Compound, Space group, Theory, Result
BeCuGaSe3, Cm, PET-OMAD-S+D3(BJ) (machine-learned potential), modulus of rigidity (Hill average) 34.33 GPa; isotropic Young's modulus in the Voigt–Reuss–Hill (VRH) scheme 89.46 GPa; Hill-averaged Poisson ratio 0.303; polycrystalline P-wave velocity 4.709 km s⁻¹; transverse acoustic velocity v_T in polycrystalline form 2.503 km s⁻¹; Debye temperature from elastic constants 311.2 K
HfTa2Nb2, R-3m, PET-MAD-S 1.6 (machine-learned potential), modulus of rigidity (Hill average) 27.14 GPa; isotropic Young's modulus in the Voigt–Reuss–Hill (VRH) scheme 75.91 GPa; elastic constant C11 172.4 GPa; elastic constant C12 112.9 GPa; elastic constant C13 92.59 GPa; elastic constant C33 182.5 GPa
NiPtCu12, P-1, EAM (force field), modulus of rigidity (Hill average) 55.99 GPa; isotropic Young's modulus in the Voigt–Reuss–Hill (VRH) scheme 146.0 GPa; highest zone-center phonon frequency of the computed cell 284.8 cm⁻¹; mixing energy relative to NiCu6 and PtCu6 in the C2/m structure 2.074 meV/atom; Hill-averaged Poisson ratio 0.304; polycrystalline P-wave velocity 4.387 km s⁻¹
RuCo4Si5, P4/mmm, PET-OMat-S (machine-learned potential), modulus of rigidity (Hill average) 62.06 GPa; isotropic Young's modulus in the Voigt–Reuss–Hill (VRH) scheme 169.5 GPa; elastic constant C11 267.4 GPa; elastic constant C12 205.8 GPa; elastic constant C13 167.4 GPa; elastic constant C33 274.9 GPa
PdZn5, Amm2, SevenNet-l3i5 (machine-learned potential), modulus of rigidity (Hill average) 14.85 GPa; isotropic Young's modulus in the Voigt–Reuss–Hill (VRH) scheme 42.46 GPa; Hill-averaged Poisson ratio 0.429; polycrystalline P-wave velocity 3.849 km s⁻¹; transverse acoustic velocity v_T in polycrystalline form 1.353 km s⁻¹; Debye temperature from elastic constants 186.5 K
Pt5PdCo2Ni4, Imm2, EAM (force field), modulus of rigidity (Hill average) 59.18 GPa; isotropic Young's modulus in the Voigt–Reuss–Hill (VRH) scheme 162.7 GPa; highest zone-center phonon frequency of the computed cell 250.8 cm⁻¹; Hill-averaged Poisson ratio 0.375; polycrystalline P-wave velocity 4.356 km s⁻¹; transverse acoustic velocity v_T in polycrystalline form 1.949 km s⁻¹
Fr6Rb2Cu5Ag3, Fmmm, DFT (PBEsol), modulus of rigidity (Hill average) 6.31 GPa; isotropic Young's modulus in the Voigt–Reuss–Hill (VRH) scheme 15.82 GPa; highest zone-center phonon frequency of the computed cell 77.03 cm⁻¹; mixing energy relative to Fr3RbAg4 and Fr3RbCu4 in the Pmmm structure 2.035 meV/atom; Hill-averaged Poisson ratio 0.254; polycrystalline P-wave velocity 1.792 km s⁻¹
ordered In0.8Ga0.2P0.2As0.8, Cm, MACE-MPA-0 (machine-learned potential), modulus of rigidity (Hill average) 23.88 GPa; isotropic Young's modulus in the Voigt–Reuss–Hill (VRH) scheme 62.89 GPa; Hill-averaged Poisson ratio 0.317; empirical-model Hv 3.606 GPa; polycrystalline P-wave velocity 4.167 km s⁻¹; transverse acoustic velocity v_T in polycrystalline form 2.158 km s⁻¹
GaAl3BAs5, R3m, DFT (PBEsol), modulus of rigidity (Hill average) 43.08 GPa; isotropic Young's modulus in the Voigt–Reuss–Hill (VRH) scheme 109.0 GPa; elastic constant C11 135.1 GPa; elastic constant C12 48.15 GPa; elastic constant C13 40.91 GPa
Y2PdSe, R-3m, SevenNet-l3i5 (machine-learned potential), modulus of rigidity (Hill average) 15.11 GPa; isotropic Young's modulus in the Voigt–Reuss–Hill (VRH) scheme 41.65 GPa; elastic constant C11 81.74 GPa; elastic constant C12 45.12 GPa; elastic constant C13 50.15 GPa; elastic constant C33 63.41 GPa
Sc2PN, P4/mmm, PET-OMat-S (machine-learned potential), modulus of rigidity (Hill average) 77.23 GPa; isotropic Young's modulus in the Voigt–Reuss–Hill (VRH) scheme 192.9 GPa; mixing energy relative to ScN and ScP in the Fm-3m structure 396.1 meV/atom; Hill-averaged Poisson ratio 0.249; polycrystalline P-wave velocity 7.984 km s⁻¹; transverse acoustic velocity v_T in polycrystalline form 4.614 km s⁻¹
Fe12Ir2AlSn, P2/m, MACE-MPA-0 (machine-learned potential), modulus of rigidity (Hill average) 64.03 GPa; isotropic Young's modulus in the Voigt–Reuss–Hill (VRH) scheme 171.3 GPa; highest zone-center phonon frequency of the computed cell 347.1 cm⁻¹; mixing energy relative to Fe6IrAl and Fe6IrSn in the R-3m structure 3.821 meV/atom; Hill-averaged Poisson ratio 0.338; polycrystalline P-wave velocity 5.203 km s⁻¹
VNi5, Cmmm, PET-OMat-S (machine-learned potential), modulus of rigidity (Hill average) 94.78 GPa; isotropic Young's modulus in the Voigt–Reuss–Hill (VRH) scheme 245.7 GPa; Hill-averaged Poisson ratio 0.296; polycrystalline P-wave velocity 6.152 km s⁻¹; transverse acoustic velocity v_T in polycrystalline form 3.310 km s⁻¹; Debye temperature from elastic constants 494.4 K
Nb4RuRhAl6, P-3m1, DFT (PBEsol), modulus of rigidity (Hill average) 98.93 GPa; isotropic Young's modulus in the Voigt–Reuss–Hill (VRH) scheme 250.0 GPa; highest zone-center phonon frequency of the computed cell 521.7 cm⁻¹; mixing energy relative to Nb2RhAl3 and Nb2RuAl3 in the P63/mmc structure -3.371 meV/atom; Hill-averaged Poisson ratio 0.264; polycrystalline P-wave velocity 6.781 km s⁻¹
ScRu2Ge2, I4/mmm, PET-MAD-S 1.6 (machine-learned potential), modulus of rigidity (Hill average) 47.66 GPa; isotropic Young's modulus in the Voigt–Reuss–Hill (VRH) scheme 129.3 GPa; elastic constant C11 229.5 GPa; elastic constant C12 105.6 GPa; elastic constant C13 110.0 GPa; elastic constant C33 244.3 GPa
CaSn2Te3, Immm, DFT (PBEsol), modulus of rigidity (Hill average) 25.51 GPa; isotropic Young's modulus in the Voigt–Reuss–Hill (VRH) scheme 64.30 GPa; Hill-averaged Poisson ratio 0.260; polycrystalline P-wave velocity 3.680 km s⁻¹; transverse acoustic velocity v_T in polycrystalline form 2.095 km s⁻¹